Relaxed structures from a DFT study of these cases:
- interstitial C in Hf (P63/mmc)
- a neutral Hf vacancy in Hf (P63/mmc)
- C trapped at a vacancy in Hf (P63/mmc)
- C migration by the interstitial mechanism in Hf (P63/mmc)

They can include metastable forms, forms that only their symmetry keeps from distorting, and reference structures, such as a clean host or a free molecule. Many lattices were held, and may come from another functional. Learned potentials proposed many of the starting structures, and made any amorphous part.

A supercell (1 C and 96 Hf atoms), relaxed in r2SCAN:
97
Lattice="12.7731 0 0 -6.3866 11.0618 0 0 0 15.106" pbc="T T T"
Hf 3.192 1.831 1.234
Hf -0.024 1.858 1.229
Hf 6.407 1.857 1.228
Hf -3.194 7.35 1.228
Hf -4.779 10.148 1.235
Hf -1.612 10.149 1.229
Hf 9.576 1.846 1.259
Hf -1.6 4.611 1.259
Hf 1.595 4.614 1.254
Hf 4.787 4.613 1.256
Hf 7.978 4.612 1.259
Hf 0.001 7.373 1.256
Hf 3.192 7.376 1.254
Hf 6.382 7.375 1.256
Hf 1.598 10.14 1.256
Hf 4.784 10.14 1.254
C 3.192 0.001 2.518
Hf 1.611 0.913 3.807
Hf 4.779 0.914 3.801
Hf 7.989 0.923 3.784
Hf 11.175 0.922 3.782
Hf -0.001 3.689 3.782
Hf 3.195 3.712 3.809
Hf 6.391 3.687 3.781
Hf 9.581 3.687 3.784
Hf -1.594 6.447 3.784
Hf 7.986 6.449 3.781
Hf 1.6 6.451 3.779
Hf 4.795 6.45 3.778
Hf -3.192 9.232 3.801
Hf 0.024 9.205 3.808
Hf 3.197 9.216 3.779
Hf 6.366 9.205 3.809
Hf 9.578 1.849 6.301
Hf -0.013 1.852 6.299
Hf 3.192 1.858 6.304
Hf 6.395 1.851 6.298
Hf -1.602 4.609 6.301
Hf 1.59 4.614 6.306
Hf 4.792 4.615 6.305
Hf 7.984 4.609 6.298
Hf -3.195 7.364 6.298
Hf 0.001 7.37 6.306
Hf 3.193 7.375 6.288
Hf 6.383 7.37 6.305
Hf -4.803 10.134 6.304
Hf -1.589 10.136 6.301
Hf 1.601 10.142 6.306
Hf 4.782 10.143 6.306
Hf 1.596 0.922 8.819
Hf 4.792 0.921 8.817
Hf 7.987 0.921 8.815
Hf 11.177 0.922 8.815
Hf 0 3.687 8.815
Hf 3.195 3.688 8.826
Hf 6.389 3.688 8.814
Hf 9.58 3.687 8.817
Hf -1.594 6.45 8.815
Hf 1.6 6.454 8.816
Hf 4.79 6.453 8.816
Hf 7.984 6.451 8.814
Hf -3.191 9.217 8.816
Hf 0.002 9.217 8.824
Hf 3.195 9.215 8.816
Hf 6.387 9.217 8.826
Hf -0.003 1.845 11.319
Hf 3.19 1.846 11.326
Hf 6.386 1.846 11.316
Hf 9.578 1.848 11.327
Hf -1.601 4.609 11.327
Hf 1.593 4.612 11.328
Hf 4.788 4.612 11.329
Hf 7.982 4.61 11.326
Hf -3.195 7.375 11.316
Hf -0.001 7.375 11.329
Hf 3.192 7.376 11.326
Hf 6.383 7.375 11.329
Hf -4.793 10.142 11.325
Hf -1.597 10.14 11.324
Hf 1.595 10.141 11.329
Hf 4.785 10.142 11.328
Hf 1.588 0.927 13.841
Hf 4.802 0.928 13.839
Hf 7.991 0.919 13.837
Hf 11.171 0.92 13.837
Hf -0.001 3.693 13.837
Hf 3.195 3.699 13.845
Hf 6.389 3.692 13.837
Hf -1.59 6.448 13.837
Hf 7.981 6.448 13.837
Hf 1.602 6.454 13.842
Hf 4.789 6.453 13.845
Hf -3.193 9.205 13.839
Hf 0.013 9.211 13.844
Hf 3.195 9.213 13.842
Hf 6.378 9.212 13.845
Hf 9.58 3.687 13.855

A supercell (1 C and 95 Hf atoms), relaxed in r2SCAN:
96
Lattice="12.7731 0 0 -6.3866 11.0618 0 0 0 15.106" pbc="T T T"
Hf 0 1.842 1.19
Hf 3.194 1.841 1.23
Hf 6.376 1.837 1.245
Hf 9.59 1.851 1.221
Hf -1.599 4.594 1.222
Hf 1.628 4.619 1.24
Hf 7.965 4.619 1.214
Hf -3.193 7.386 1.245
Hf -4.788 10.139 1.23
Hf 4.797 10.107 1.239
Hf 4.782 4.607 1.251
Hf 0.004 7.378 1.254
Hf 3.186 7.378 1.257
Hf 6.384 7.381 1.251
Hf -1.603 10.143 1.263
Hf 1.595 10.135 1.253
C -1.582 2.754 2.493
Hf 1.63 0.902 3.717
Hf 4.786 0.925 3.773
Hf 7.966 0.908 3.803
Hf 11.187 0.936 3.789
Hf -0.009 3.671 3.788
Hf 3.205 3.674 3.779
Hf 6.395 3.688 3.772
Hf 9.604 3.672 3.786
Hf 4.795 6.45 3.776
Hf 7.987 6.445 3.772
Hf -1.593 6.475 3.803
Hf 1.606 6.451 3.78
Hf -3.198 9.219 3.773
Hf 0.006 9.214 3.773
Hf 3.199 9.211 3.78
Hf 6.403 9.214 3.779
Hf 0.025 1.829 6.298
Hf 3.183 1.834 6.306
Hf 6.377 1.849 6.303
Hf 9.572 1.84 6.297
Hf -1.598 4.617 6.296
Hf 1.605 4.618 6.296
Hf 4.792 4.61 6.298
Hf 7.974 4.614 6.291
Hf -3.203 7.38 6.303
Hf 0.003 7.379 6.303
Hf 3.198 7.372 6.298
Hf 6.387 7.372 6.298
Hf -1.591 10.137 6.285
Hf 1.595 10.136 6.302
Hf 4.787 10.127 6.297
Hf -4.787 10.153 6.305
Hf 4.78 0.928 8.818
Hf 7.983 0.918 8.828
Hf 11.188 0.929 8.817
Hf -0.001 3.672 8.817
Hf 3.2 3.672 8.816
Hf 6.394 3.691 8.817
Hf 9.573 3.691 8.82
Hf 7.984 6.445 8.817
Hf -1.594 6.454 8.828
Hf 1.599 6.451 8.815
Hf 4.79 6.452 8.82
Hf -3.204 9.223 8.818
Hf -0.001 9.218 8.816
Hf 3.195 9.217 8.815
Hf 6.403 9.22 8.816
Hf 1.596 0.921 8.904
Hf 6.374 1.843 11.331
Hf 9.576 1.842 11.326
Hf -1.597 4.613 11.326
Hf 1.596 4.605 11.305
Hf 4.78 4.61 11.33
Hf 7.976 4.612 11.33
Hf -3.199 7.385 11.331
Hf 0.002 7.381 11.328
Hf 3.188 7.377 11.327
Hf 6.381 7.382 11.331
Hf -1.605 10.145 11.314
Hf 1.592 10.134 11.328
Hf 4.793 10.142 11.305
Hf 0 1.843 11.362
Hf 3.185 1.843 11.363
Hf -4.794 10.147 11.363
Hf 4.78 0.881 13.841
Hf 7.966 0.914 13.841
Hf 11.168 0.871 13.833
Hf 0.039 3.719 13.834
Hf 3.162 3.704 13.836
Hf 6.366 3.679 13.835
Hf 9.58 3.686 13.833
Hf -1.598 6.471 13.841
Hf 1.598 6.453 13.836
Hf 7.98 6.474 13.836
Hf -3.163 9.246 13.841
Hf -0.008 9.223 13.844
Hf 3.193 9.216 13.837
Hf 6.356 9.236 13.836
Hf 4.788 6.454 13.854

A supercell (1 C and 95 Hf atoms), relaxed in r2SCAN:
96
Lattice="12.7731 0 0 -6.3866 11.0618 0 0 0 15.106" pbc="T T T"
Hf 3.195 1.842 1.237
Hf -4.788 10.138 1.237
Hf 0.002 1.843 1.287
Hf 6.38 1.836 1.255
Hf 9.607 1.85 1.261
Hf -1.589 4.58 1.26
Hf 1.626 4.614 1.299
Hf 4.786 4.607 1.252
Hf 7.979 4.611 1.263
Hf -3.191 7.383 1.254
Hf 0.004 7.377 1.259
Hf 3.19 7.376 1.256
Hf 6.386 7.378 1.252
Hf -1.604 10.143 1.276
Hf 1.597 10.135 1.258
Hf 4.8 10.111 1.298
Hf 1.625 0.905 3.712
Hf 4.787 0.924 3.78
Hf 7.979 0.914 3.769
Hf 11.185 0.916 3.778
Hf 0.009 3.683 3.777
Hf 3.207 3.668 3.783
Hf 6.394 3.688 3.775
Hf 9.569 3.693 3.773
Hf 7.986 6.445 3.775
Hf -1.592 6.46 3.768
Hf 1.603 6.457 3.783
Hf 4.792 6.451 3.762
Hf -3.197 9.219 3.78
Hf 0.001 9.217 3.776
Hf 3.192 9.21 3.783
Hf 6.41 9.215 3.783
Hf 0.016 1.834 6.294
Hf 3.177 1.835 6.3
Hf 6.379 1.847 6.292
Hf 9.576 1.85 6.292
Hf -1.604 4.608 6.291
Hf 1.598 4.616 6.302
Hf 4.791 4.608 6.294
Hf 7.98 4.61 6.301
Hf -3.2 7.378 6.292
Hf -0.003 7.375 6.293
Hf 3.195 7.373 6.296
Hf 6.388 7.373 6.294
Hf -1.595 10.139 6.299
Hf 1.594 10.141 6.293
Hf 4.784 10.135 6.302
Hf -4.791 10.157 6.3
Hf 4.774 0.932 8.816
Hf 7.975 0.919 8.8
Hf 11.178 0.925 8.799
Hf -0.003 3.684 8.799
Hf 3.195 3.672 8.815
Hf 6.393 3.69 8.812
Hf 9.573 3.691 8.811
Hf 7.983 6.445 8.812
Hf -1.599 6.46 8.8
Hf 1.597 6.455 8.808
Hf 4.789 6.452 8.811
Hf -3.21 9.226 8.816
Hf -0.004 9.22 8.808
Hf 3.191 9.215 8.808
Hf 6.4 9.223 8.815
Hf 1.597 0.921 8.886
Hf 6.362 1.845 11.322
Hf 9.559 1.83 11.313
Hf -0.032 1.862 11.286
Hf -1.596 4.632 11.314
Hf 1.602 4.617 11.306
Hf 4.778 4.609 11.327
Hf 7.969 4.617 11.333
Hf -3.208 7.394 11.322
Hf 0.001 7.388 11.321
Hf 3.189 7.377 11.323
Hf 6.38 7.384 11.327
Hf -1.613 10.149 11.321
Hf 1.585 10.132 11.321
Hf 4.785 10.13 11.305
Hf 3.169 1.848 11.364
Hf -4.806 10.158 11.364
Hf 4.777 0.884 13.847
Hf 7.962 0.905 13.816
Hf 11.167 0.881 13.821
Hf 0.028 3.716 13.824
Hf 3.168 3.711 13.845
Hf 6.375 3.681 13.84
Hf 9.625 3.66 13.813
Hf -1.593 6.479 13.815
Hf 1.603 6.451 13.84
Hf 4.788 6.453 13.837
Hf 7.982 6.464 13.84
Hf -3.168 9.247 13.846
Hf -0.009 9.223 13.848
Hf 3.198 9.213 13.84
Hf 6.353 9.226 13.845
C -1.534 2.725 15.072
